Crystal, Space group, Case, Theory, Calculated electronic band gap [eV], lab value
rutile O2Sn, P42/mnm, "+2.4% shear, axes [001] and [100]", GLLB-SC, 3.02, O2Sn (P42/mnm): band gap 3.5 eV (n-type electrode)